Calculated properties

Task: estimate the RPBE//r2SCAN+rVV10 result for the etch step (*Ge)2(*GeI)GeI + H2O(g) → (*Ge)2GeI(OH) + *GeHI (H2O breaking the Ge-Ge dimer bond) on Ge(100) 2×1 with both atoms of every dimer bearing one I (lateral cell area of 1.28 nm²) (remark: not checked against measurements).
Answer: initial-state adsorption energy E_ads (negative values indicate binding) 0.01 eV and product energy with respect to the separated reactants 1.91 eV

Q: What does HSE06-D3(BJ)//r2SCAN+rVV10 give for the reaction Al-O-H* + TiCl4 → Al-O-TiCl3* + HCl (next cycle's ligand exchange; following O-H* + AlMe3 → O-AlMe2* + CH4 and then O-AlMe2* + H2O → O-AlMe(OH)* + CH4 and then O-AlMe(OH)* + H2O → O-Al(OH)2* + CH4; the grafted Al is bonded to one O and one OH of the surface) on hydroxylated α-cristobalite SiO2(101) (single silanols, 4.9 OH/nm²) (periodic cell with a 1.63 nm² cross section) (remark: not checked against measurements; the starting surface has a lower form)?
A: The initial-state adsorption energy ΔE_ads (negative if energetically favourable) is -1.19 eV, the final-state energy with the by-product desorbed, referenced to the isolated reactants is -0.68 eV, the relative energy of the adsorbed product state before desorption (separated reactants = 0) is -0.87 eV and the energy of desorption of the volatile reaction product is 0.19 eV.

Q: What does rev-vdW-DF2//r2SCAN+rVV10 give for the etch step F2(g) → F (on the site's neighbour Si) + F (on the site's own Si), with the surface's Si-Si (the named bond) parted (the first reaction of F2 near the Si-Si chain bond of (*Si)(*SiH)2SiH) on H-Si(110) surface with each top Si atom singly terminated (periodic slab with a lateral area of 1.25 nm²) (remark: not checked against measurements; a state is metallic, and so sensitive to the k-mesh; a state may be no true minimum; a structure isn't fully relaxed)?
A: The binding energy of the reactant to the surface (negative if bound) is -0.17 eV.